When C2Mo5N6Ta6V [Cm] (distant pair) is calculated with PBEsol (remark: doubtful: the reference from which the result counts may be unsound), the energy of the pair relative to the two isolated defects is 0.079 eV.
We ran mBEEF on CuMg7Si4 [Cm] (pair arrangement: intermediate) (remark: doubtful: it includes the strain energy of another functional's geometry) and found that its energy of the pair relative to the two isolated defects is 0.550 eV.